Crystal	Space group	Method	Result
Co3FeTi4	P4/mmm	r2SCAN	DOS at the Fermi level 0.53 per eV per atom
Ag2NpRb2S4	C2/m	r²SCAN+rVV10 shifted to the HSE06 gap	calculated absorption onset energy minus bandgap 0.22 eV; E_onset (direct absorption, α = 10/μm) 2.69 eV; direct absorption coefficient at 589 nm 1.2 per μm; photovoltaic efficiency limit of a 0.5 μm film from direct optical transitions 18.4 %